{"formula": "Pt", "sg": "Fm-3m", "case": "freestanding 1.76-nm-thick (100)-oriented thin film, 9 atomic layers", "xc": "r2SCAN on rescaled PBEsol geometries", "Fermi-level DOS per atom [states/(eV atom)]": 2.07}
{"formula": "interstitial hydrogen near the Si3N4/Si(001) heterointerface", "case": "0.5 Å into the Si from interface 1, bonded to 1 N at charge +1, bonded to 1 Si at charge -1, Fermi level at the VBM of Si, against H2 molecules", "xc": "DFT (r2SCAN)", "remark": "one site in one model; the H stays a proton, with its electrons on the stack's own atoms; not checked against measurements", "formation energy of the 0 charge state [eV]": 0.78}
{"formula": "Ir", "sg": "Fm-3m", "case": "free-standing 0.77 nm thick (100) film, 4 atomic layers", "xc": "DFT (r2SCAN)", "relaxed interlayer spacing d_1,2 (layers numbered from the top) [Å]": 1.821, "relaxed interlayer spacing d_2,3 (layers numbered from the top) [Å]": 1.972, "relaxed interlayer spacing d_3,4 (layers numbered from the top) [Å]": 1.821}
{"formula": "reaction cyclo[C(CCH)CCHCHCHCH]* → cyclo[C(C)CCHCHCHCH]* + CH* on Mo(110) precovered with 10.7 O per nm²", "case": "1.12 nm² cell", "xc": "r2SCAN+rVV10//rev-vdW-DF2", "remark": "the same calculation in rev-vdW-DF2 missed its lab check on clean surfaces' barriers; the layer has a lower arrangement that the search missed; the barrier may be too high, as the path starts above the reactants' lowest state; the layer rearranges into a higher form than its reference, and a lower one may exist", "reverse activation barrier from the separately adsorbed products [eV]": 1.61, "TS energy shift, covered minus clean surface, gas-referenced [eV]": 2.30}
{"formula": "zinc blende AlN with Mg on 8.33% of the cation sites and Ta on 4.17% of the cation sites", "case": "stress-free, one quasi-random Al42Mg4Ta2N48 cell", "xc": "HSE06 on r2SCAN+rVV10 geometries", "remark": "this method missed its lab check", "calculated E_gap (counting any defect levels) [eV]": 2.8}
{"formula": "adsorbed CF4 on the hydroxylated (-111) surface of monoclinic ZrO2, with 4.5 bridging OH groups per nm²", "case": "coverage 0.75 per nm², intact", "xc": "r2SCAN+rVV10", "length of the shortest adsorbate-to-surface F-Zr bond [Å]": 2.68, "largest Δr(C–F) upon adsorption [Å]": 0.020}
{"formula": "gas-phase dissociative ionization e⁻ + BMeI → BI⁺ + CH3 + 2 e⁻", "xc": "CCSD(T)//ωB97X-D3(BJ)", "remark": "not checked against measurements", "thermochemical onset at 0 K [eV]": 12.09}
{"formula": "amorphous InGaZnO4 with a low mass density of 5.24 g cm⁻³", "case": "Zn atom (bonded to 4 O; 3.58 Å from the defect) at an O vacancy holding one H (charge +1; as H on metal; the missing O was bonded to 1 In, 1 Ga and 1 Zn; nearest metals Ga at 1.5 Å, Zn at 2.4 Å, In at 3.3 Å, Zn at 3.4 Å and Zn at 3.4 Å)", "xc": "HSE06 on r2SCAN geometries", "remark": "such values missed their lab check; a learned potential made the glass", "C_Q(⁶⁷Zn) [MHz]": -19.8}
{"formula": "clean W(110) surface", "case": "C atom (bonded to 2 O and C, and to W of the surface) of intact adsorbed acetic acid, coverage 0.88 per nm²", "xc": "RPBE ΔSCF on r2SCAN+rVV10 geometries", "remark": "its lab check passed, but had no case like this; at best metastable, as a reacted form is lower", "C 1s XPS peak position on a Fermi-referenced binding-energy scale calibrated with one measured line [eV]": 286.49}
{"formula": "gaseous BrCl", "case": "name: bromine monochloride", "xc": "ωB97X-D3(BJ)", "Hirshfeld charge q(Br) [e]": 0.04, "Hirshfeld charge q(Cl) [e]": -0.04}
{"formula": "Si(100)-(2×1):Cl with Cl–Si–Si–Cl dimers", "case": "Si atom (in SiH3; bonded to 3 H, and to Cl of the surface) of reacted Si2H6 (split into ClH3Si (with Cl from the slab, with no bond to the surface) and SiH3 (on Si)), coverage 0.85 per nm²", "xc": "PBEsol ΔSCF on r2SCAN+rVV10 geometries", "remark": "not checked against measurements; other products may be lower", "Si 2p3/2 binding energy shift relative to Si bonded to 3 H and Si in gas-phase Si2H6 [eV]": 0.05}
{"formula": "a-SiO2 slab with 4.1 surface OH per nm²", "case": "reaction [C2H3O2]* + MoO2Cl2 → Cl* + [C2H3O2]MoO2Cl at a full inhibitor layer of acetic acid (bound by AcOH + OH* → C2H3O2* + H2O; 3.4 per nm²), 1.45 nm² cell", "xc": "optB88-vdW//r2SCAN+rVV10", "remark": "not checked against measurements; a higher saddle may lie on the way; an unconfirmed saddle; one patch of a glass that a learned potential made; the slab has a lower form", "ETS relative to the separated reactants [eV]": 0.72, "barrier height measured from the adsorbed state [eV]": 1.53}
{"formula": "La/Sc co-doped o-HfO2 (nonpolar Pbcn, 6.25 cation% La, 6.25 cation% Sc, 3.12% of O sites vacant for charge compensation)", "case": "stress-free, one quasi-random Hf28La2Sc2O62 cell", "xc": "r2SCAN+rVV10", "mean qB(La) [e]": 2.13, "mean qB(Hf) [e]": 2.72, "mean qB(Sc) [e]": 2.12, "mean qB(O) [e]": -1.37}
{"formula": "dangling bond on an N atom bonded to two Si atoms close to the interface of nitrided SiO2 with Si(001)", "case": "1.9 Å into the amorphous SiO2 from interface 2, total charge 0, reaction: N• + H2 → N-H + H", "xc": "hybrid DFT (HSE06)", "remark": "one path at one site in one model; the released atom ends up bonded, not free; not checked against measurements", "energy at the top of the minimum-energy path relative to the unreacted neutral dangling bond and isolated H2 [eV]": 0.60, "asymptotic reaction energy (separated reactants to separated products) [eV]": -0.64}
{"formula": "neutral Cr atom interacting with a neutral Sn atom in vacuum", "case": "lowest electronic state found, head-on collision, by centre-of-mass energy", "xc": "scalar-relativistic CCSD(T)", "remark": "not checked against measurements", "classical turning point at 1000 eV [Å]": 0.610, "classical turning point at 3000 eV [Å]": 0.4302}
{"formula": "non-crystalline In–Ga–Zn oxide with [In]:[Ga]:[Zn] = 10:1:1", "case": "O atom (bonded to 3 In; 2.68 Å from the defect) at an O vacancy holding two H (charge +2; as one H on metal and a hydroxyl; the missing O was bonded to 3 In and 1 Zn; nearest metals In at 1.9 Å, In at 2.3 Å, Zn at 2.6 Å, In at 2.8 Å and In at 3.4 Å)", "xc": "HSE06 on r2SCAN geometries", "remark": "such values missed their lab check; a learned potential made the glass", "¹⁷O C_Q [MHz]": 0.78}